{"formula": "amorphous In-Ga-Zn oxide (In:Ga:Zn = 2:1:3)", "case": "24 In atoms, defect-free, quenched sample 4", "xc": "HSE06 on r2SCAN geometries", "remark": "such values missed their lab check, which had only other elements; a learned potential made the glass", "mean abs(C_Q) of In-115 over all sites [MHz]": 218, "mean absolute ¹¹⁵In C_Q of the 11 InO5 sites [MHz]": 229, "mean absolute ¹¹⁵In C_Q of the 13 InO6 sites [MHz]": 208}
{"formula": "CH3OH(ads) → CH3O(ads) + H(ads) on Rh(211) at a CO precoverage of 9.4 nm⁻²", "case": "1.07 nm² cell", "xc": "harmonic transition-state theory on optB88-vdW//rev-vdW-DF2", "remark": "the same calculation in rev-vdW-DF2 missed its lab check on clean surfaces' barriers; the layer rearranges into a higher form than its reference, and a lower one may exist; any barrier to entering the layer is left out", "log10(s_r) at 300 °C, with s_r the reactive sticking coefficient without blocking by the layer": -5.3}
{"formula": "gaseous Sc(NMe2)(OH)", "case": "name: (dimethylamido)(hydroxo)scandium", "xc": "ωB97M-V//ωB97X-D3(BJ)", "remark": "not checked against measurements", "adiabatic ionization energy [eV]": 5.52}
{"formula": "reaction Ru(CH3)Cp(CO)2* → Ru(CH2)Cp(CO)2* + H* on Ru(0001) precovered with 1.9 (Cp) per nm²", "case": "1.59 nm² cell", "xc": "RPBE//rev-vdW-DF2", "apparent activation barrier, referenced to the gas-phase reactant [eV]": 0.73}
{"formula": "gas-phase dissociative ionization e⁻ + Si(NMe2)(OEt) → Si(OEt) + NMe2⁺ (rearranged) + 2 e⁻", "xc": "r2SCAN-D4//ωB97X-D3(BJ)", "remark": "not checked against measurements", "thermodynamic threshold (T = 0 K) [eV]": 9.71}
{"formula": "α-cristobalite SiO2(101) with 4.9 single silanols per nm²", "case": "band of the O-H stretch of hydrogen-bonded OH bonded to Si (the 4th highest in wavenumber of 4 such; one mode per cell) at the reacting site before the step Si-O-H* + HfCl4 → Si-O-HfCl3* + HCl (earlier: SiCl4 binds at O-H and loses Cl as HCl, then H2O replaces the grafted group's Cl with OH, releasing HCl (three times)), 1.6 nm² cell", "xc": "rev-vdW-DF2", "remark": "such values missed their lab check in r2SCAN+rVV10", "band position (harmonic approximation) [cm⁻¹]": 3262}
{"formula": "wurtzite ZnO", "sg": "P63mc", "case": "interstitial Fe, charge +2, 4 unpaired electrons", "xc": "PBEsol (partly with r2SCAN force constants) + T-matrix", "remark": "not checked against measurements; the defect's scattering is probably a little low; a charged defect's resonance can depend on the cell's size; leaves out scattering by the defect's spin or reorientation; sensitive to a small gap between the defect's levels", "lowest frequency of resonant phonon scattering, identified from phase shifts, sharp or broad [THz]": 1.6}
{"formula": "bare Cu(110)", "case": "ordered monolayer of the amine C8H19N (R-NH2 → RNH2*, R = octyl)", "xc": "r2SCAN+rVV10 on rev-vdW-DF2 geometries", "remark": "not checked against measurements; a thicker slab binds a little more weakly; a small difference, which magnifies errors", "differential reaction energy per molecule from 3.72 to 4.46 molecules/nm² (negative = favorable) [eV]": -1.0, "differential reaction energy per molecule from 4.46 to 5.58 molecules/nm² (negative = favorable) [eV]": -1.2}